Calculated properties

We ran GGA-PBE on Al<sub>2</sub>BiLuO<sub>6</sub> (R3) ((0001) plane strained biaxially by +1.2%) and found that its hole effective mass (harmonic mean over directions) is 1.608 mₑ, its E<sub>strain</sub> is 3.763 meV atom⁻¹ and its average in-plane stress (tensile positive) is 4.879 GPa.